HSE06 hybrid DFT predicts that a Ga dangling bond (backed by three N) with added SH near the interface of Al2O3 on Al0.25Ga0.75N(0001) (0.8 Å into the Al0.25Ga0.75N from interface 1, the Ga face, (0001), of Al0.25Ga0.75N against Al2O3) (remark: one site in one model; the site was built around H, so may be tight; a lower structure may be missing; its depth differs with its charge; not checked against measurements) has a dissociation energy into the defect plus a free SH radical (positive if bound), charge 0 conserved of 1.66 eV, an Eb (>0 bound, free SH radical reference) at midgap EF of Al0.25Ga0.75N of 0.53 eV and a binding energy relative to the gas-phase SH radical (positive when bound), Fermi energy at the CBM of Al0.25Ga0.75N of 1.37 eV. HISS gives an As dangling bond (backed by one Al, one Ga and one In) with added SH near the interface of Al2O3 on As-terminated In0.5Ga0.5As(001) (0.8 Å into the In0.5Ga0.5As from interface 2, the lower As-terminated (001) face of In0.5Ga0.5As against Al2O3) (remark: one site in one model; the carrier is trapped on other atoms nearby; the site was built around H, so may be tight; a lower structure may be missing; the passivant also bonds to other atoms; includes a wider rearrangement of the stack; a nearby site is lower; a lower state of another sort isn't counted; not checked against measurements) a dissociation energy into the defect plus a free SH radical (positive if bound), charge 0 conserved of 2.07 eV.